Calculated properties

[r2SCAN ΔSCF on r2SCAN+rVV10 geometries] bare Ge(100), with buckled dimers (p(2×2)), Ru atom (bonded to 9 C, and to Ge of the surface) of intact adsorbed RuCp2, coverage 0.78 per nm² (remark: not checked against measurements; partly dissociated, with a bond stretched by over 18%; less sure for a transition metal in a compound): core-level Ru 3d5/2 binding-energy shift (relative to Ru bonded to 10 C in gaseous RuCp2) = -0.34 eV, initial-state part of the Ru 3d5/2 shift (relative to Ru bonded to 10 C in gaseous RuCp2) = 1.67 eV, final-state (screening) part of the Ru 3d5/2 shift (relative to Ru bonded to 10 C in gaseous RuCp2) = -2.01 eV